{"compound": "CoPdNiSi₆", "space_group": "No. 156", "system": "Pt_Ni, 1 in 4", "method": "r2SCAN", "mean density of states in a window of roughly ±0.4 eV centred on E_F [states/eV per atom]": 0.170}
{"compound": "Si₄Ge₃C", "space_group": "No. 156", "method": "PBEsol", "mean density of states in a window of roughly ±0.4 eV centred on E_F [states/eV per atom]": 0.134}
{"compound": "fluorite-type CoSi₂", "space_group": "No. 225", "system": "Pd_Co, 12.5% Pd", "method": "AM05", "mean density of states in a window of roughly ±0.4 eV centred on E_F [states/eV per atom]": 0.303}
{"compound": "CsFeSe₂", "space_group": "No. 71", "system": "V_Cs×, 32-atom cell", "method": "LDA", "mean density of states in a window of roughly ±0.4 eV centred on E_F [states/eV per atom]": 0.673, "net spin magnetic moment per cell [Bohr magnetons]": 21.28, "maximum site-projected spin moment [Bohr magnetons]": 2.272}